Co1 Pd5 Si3 in I$\bar{4}$m2 / DFT (PBEsol) / formation energy -0.61 eV per atom